DFT results

formula; space group; theory; V/N [Å^3/atom]
SrPbSe2; P4/mmm; r2SCAN; 30.1
CaY2Au2AgIn3; Imm2; N12; 22.6
Cs2CoS2F; P-3m1; PBEsol; 21.1
InGaAl3As5; Cm; HSE06; 23.9
NiPt3Cu12; Im-3m; PET-OMat-S (machine-learned potential); 12.5
La3BiTe2; C2/m; PET-OMAD-S (machine-learned potential); 33.6
CdBe2HgTe4; I-4; PBEsol; 27.4
Ga5N3As2; C2; PBEsol; 15.1
Ga5AlSb4As2; P1; PET-OMat-S (machine-learned potential); 27.9
HgZnSe2; I-42d; PBEsol; 25.4
Ag3Br2Cl3; Cm; PBEsol; 24.6
Mg4RhNi; I422; MACE-MPA-0 (machine-learned potential); 18.1